r2SCAN meta-GGA predicts that CuMnS2 in #8 has a n(Cu 3d) per atom summed over filled states of 9.6, an EF-referenced center of mass of the occupied Cu 3d partial DOS of -2.41 eV, a n(Mn 3d) per atom summed over filled states of 5.4, an EF-referenced center of mass of the occupied Mn 3d partial DOS of -3.15 eV, a n(S 3p) per atom summed over filled states of 4.8 and an EF-referenced center of mass of the occupied S 3p partial DOS of -3.68 eV.
r2SCAN meta-GGA gives Sr2Ir3PdSn4 in #115 a n(Ir 5d) per atom summed over filled states of 8.3, an EF-referenced center of mass of the occupied Ir 5d partial DOS of -2.46 eV, a n(Pd 4d) per atom summed over filled states of 9.4, an EF-referenced center of mass of the occupied Pd 4d partial DOS of -3.35 eV, a n(Sn 5s) per atom summed over filled states of 1.5 and an EF-referenced center of mass of the occupied Sn 5s partial DOS of -7.92 eV.